Calculated properties

Within HSE06 on r²SCAN geometries, an H atom (neighbours Ga at 1.59 Å (which has 3 O), In at 2.16 Å (5 O); nearest O at 2.31 and 2.36 Å) at an O vacancy with one H 2.7 Å away (charge 0; as H on metal; the missing O was bonded to 2 In and 2 Ga; the metals nearest to the vacant site are In at 1.9 Å, Ga at 2.1 Å, In at 2.2 Å, Ga at 2.5 Å and Ga at 3.6 Å) in amorphous In-Ga oxide (In:Ga = 2:1) (remark: a learned potential made the glass; this form is never the stable one in HSE06) is found to have a s contribution to the local spin moment in the PAW sphere of 0.020 electrons.
An In atom (neighbours O at 2.15, 2.21, 2.21, 2.25, 2.28 and 2.32 Å; nearest metal Zn at 3.23 Å; 6.36 Å from the defect) at an O vacancy holding one H (charge 0; as H on metal; the missing O was bonded to 4 In; nearest metals In at 1.8 Å, In at 2.4 Å, In at 2.7 Å, In at 2.7 Å and Zn at 3.4 Å) in amorphous In-Zn oxide (In:Zn = 5:1) was studied in r2SCAN (remark: a learned potential made the glass; it may ionize in a larger cell; this form is never the stable one in HSE06), where its s contribution to the local spin moment in the PAW sphere equals 0.002 electrons, its p spin population ρp inside the atom's PAW sphere equals 0.001 electrons and its local d spin magnetization in the PAW sphere equals 0.000 electrons.
An O atom (neighbours Ga at 1.89 Å (which has 4 O), Ga at 2.03 Å (5 O), Zn at 2.10 Å (4 O), In at 2.41 Å (4 O); 2.1 Å from the defect) at an O vacancy (charge +1; the missing O was bonded to 1 In and 2 Ga; nearest metals In at 1.4 Å, Ga at 2.0 Å, Ga at 2.4 Å, In at 3.3 Å and Zn at 3.5 Å) in amorphous InGaZnO_x (In/Ga/Zn molar ratio 2/3/1) was studied in r2SCAN (remark: a learned potential made the glass; this form is never the stable one in HSE06), where its s contribution to the local spin moment in the PAW sphere equals 0.006 electrons and its p spin population ρp inside the atom's PAW sphere equals 0.088 electrons.
Within LAK on r²SCAN geometries, a Ga atom (neighbours O at 1.80, 1.82 and 1.83 Å; nearest metal Ga at 2.59 Å; 1.74 Å from the defect) at an O vacancy holding one H (charge 0; as H on metal; the missing O was bonded to 3 Ga; nearest metals Ga at 1.7 Å, Ga at 1.9 Å, Ga at 2.2 Å, Ga at 3.0 Å and Zn at 3.4 Å) in melt-quenched amorphous InGaZnO4 (quench rate 3 K/ps) (remark: a learned potential made the glass; this form is never the stable one in HSE06) is found to have a s contribution to the local spin moment in the PAW sphere of 0.031 electrons, a p spin population ρp inside the atom's PAW sphere of 0.069 electrons and a local d spin magnetization in the PAW sphere of 0.020 electrons.
Within LAK on r²SCAN geometries, an In atom (neighbours O at 2.08, 2.09, 2.14 and 2.15 Å; nearest metal Ga at 3.04 Å; 1.94 Å from the defect) at an O vacancy with one H 3.3 Å away (charge 0; as H on metal; the missing O was bonded to 1 Ga and 3 Zn; the metals nearest to the vacant site are Ga at 1.7 Å, In at 1.9 Å, Zn at 2.2 Å, Ga at 3.3 Å and In at 3.8 Å) in amorphous In-Ga-Zn oxide (In:Ga:Zn = 3:2:1) (remark: a learned potential made the glass; this form is never the stable one in HSE06) is found to have a s contribution to the local spin moment in the PAW sphere of 0.052 electrons, a p spin population ρp inside the atom's PAW sphere of 0.056 electrons and a local d spin magnetization in the PAW sphere of 0.011 electrons.
A Ga atom (neighbours O at 1.81, 1.83, 1.86 and 1.94 Å; nearest metal Zn at 3.17 Å; 5.26 Å from the defect) at an O vacancy holding one H (charge 0; as H on metal; the missing O was bonded to 1 Ga and 3 Zn; nearest metals Zn at 1.8 Å, Zn at 2.0 Å, Ga at 2.2 Å, Zn at 2.5 Å and Zn at 3.2 Å) in amorphous InGaZnO_x (In/Ga/Zn molar ratio 1/3/6) was studied in LAK on r²SCAN geometries (remark: a learned potential made the glass; this form is never the stable one in HSE06), where its s contribution to the local spin moment in the PAW sphere equals 0.008 electrons, its p spin population ρp inside the atom's PAW sphere equals 0.010 electrons and its local d spin magnetization in the PAW sphere equals 0.003 electrons.
An In atom (neighbours O at 2.03, 2.15, 2.19 and 2.26 Å; H at 1.78 Å; nearest metal Zn at 3.00 Å; 1.78 Å from the defect) at an O vacancy with one H 2.5 Å away (charge 0; as H on metal; the missing O was bonded to 1 In, 1 Ga and 2 Zn; the metals nearest to the vacant site are Ga at 1.8 Å, Zn at 2.1 Å, In at 2.4 Å, Zn at 2.5 Å and Ga at 3.3 Å) in amorphous In-Ga-Zn oxide (In:Ga:Zn = 1:1:4) was studied in LAK on r²SCAN geometries (remark: a learned potential made the glass; this form is never the stable one in HSE06), where its s contribution to the local spin moment in the PAW sphere equals -0.003 electrons, its p spin population ρp inside the atom's PAW sphere equals 0.000 electrons and its local d spin magnetization in the PAW sphere equals 0.004 electrons.
Within r2SCAN, a Ga atom (neighbours O at 1.86, 1.90, 1.91 and 1.97 Å; nearest metal Ga at 2.79 Å; 1.82 Å from the defect) at an O vacancy with one H 3.0 Å away (charge 0; as H on metal; the missing O was bonded to 3 Ga; the metals nearest to the vacant site are Ga at 1.6 Å, Ga at 1.8 Å, Ga at 2.2 Å, Ga at 3.5 Å and Ga at 3.5 Å) in amorphous In-Ga mixed oxide with a molar In-to-Ga ratio of 1:5 (remark: a learned potential made the glass; this form is never the stable one in HSE06) is found to have a s contribution to the local spin moment in the PAW sphere of 0.021 electrons, a p spin population ρp inside the atom's PAW sphere of 0.027 electrons and a local d spin magnetization in the PAW sphere of 0.015 electrons.